Computed values

NdAlH$_6$ (space group R-3m, no. 166) by r²SCAN shifted to the HSE06 gap -> refractive index in the long-wavelength limit 2.34, electronic part of the relative permittivity (ε$_{el}$) 5.48, refractive index at 589 nm 2.47, long-wavelength refractive-index anisotropy 0.026, birefringence at 589 nm 0.021, Abbe number 14
C$_6$H$_6$AgLiN$_4$ (space group P2$_1$/c, no. 14) by r²SCAN + SOC -> SOC-induced valence-band spin splitting 0.00 meV, VB spin-splitting coefficient α 0.00 eV Å, SOC-induced conduction-band spin splitting 0.00 meV, spin-splitting parameter α of the conduction band 0.00 eV Å
Ba3Sn13 (space group Amm2) by r2SCAN -> nearest-neighbour Sn–Sn distance 3.01 Å, d$_{NN}$(Ba–Sn) 3.63 Å
Sc4PdAgGa2 (space group R-3m) by r2SCAN -> average volume per atom 19 Å³/atom
Ge$_3$P$_4$ (space group P-43m, no. 215) by r2SCAN -> average volume per atom 20 Å³/atom
TiTaCrRh (space group P4mm, no. 99) by r2SCAN -> mean interband ε″ (800–2500 nm) 56
Mg$_8$Ni$_2$Pt (space group C2/m, no. 12) by r2SCAN -> wavelength of the dip in R(λ) 660 nm, reflectivity at the dip 65 %
NbVGaC (space group P-6m2) by r2SCAN -> heat of formation -0.6 eV/atom
TiMnB (space group P-62m) by r2SCAN -> wavelength of the dip in R(λ) 530 nm, reflectivity at the dip 46 %
C$_8$H$_{12}$Cl$_2$N$_4$Zn (space group P-1, no. 2) by r²SCAN + SOC -> SOC-induced valence-band spin splitting 0.00 meV, VB spin-splitting coefficient α 0.00 eV Å, SOC-induced conduction-band spin splitting 0.00 meV, spin-splitting parameter α of the conduction band 0.00 eV Å
Ti(N$_3$)Cl$_3$ (space group P-1, no. 2) by r²SCAN+rVV10 -> pressure derivative of the band gap -46.0 meV/GPa, computed hydrostatic deformation potential of the gap (dE_g/dlnV) 0.54 eV, computed a$_V$ (lowest direct gap) 0.55 eV, bulk modulus (K) 11.8 GPa
La3Au2Ge4 (space group C2/m) by r2SCAN -> bulk modulus B$_0$ 85 GPa
Na$_2$Ca$_3$Cl$_8$ (space group C2/m, no. 12) by r²SCAN+rVV10 -> electron mass 9° off the c-axis 0.49 m0, electron m* (∥ b) 0.50 m0, conduction-band effective mass 9° off the bc-plane normal 0.61 m0
C12H20N2O2 (space group P-1) by r²SCAN+rVV10 -> hole band mass in a direction inclined at 9° to [100] 1.7 m0, hole effective mass m$_h$* at 12° from the b* axis 4.5 m0
Fe$_4$P$_6$ON$_{12}$ (space group I-43m, no. 217) by r2SCAN -> pressure derivative of the band gap -3.1 meV/GPa, computed hydrostatic deformation potential of the gap (dE_g/dlnV) 0.52 eV, computed a$_V$ (lowest direct gap) 0.27 eV, logarithmic volume derivative of the magnetic moment 0.15, bulk modulus (K) 167 GPa
V(SO$_4$)F (space group P-1, no. 2) by r²SCAN+U -> elastic stiffness C44 61.4 GPa, elastic stiffness C55 47.8 GPa, elastic stiffness C66 18.5 GPa, elastic stiffness C14 12.5 GPa, elastic stiffness C15 2.1 GPa, elastic stiffness C16 6.3 GPa